{"formula": "BaPt2S3", "sg": "P41212", "xc": "r²SCAN", "electron effective mass [m_e]": 1.40}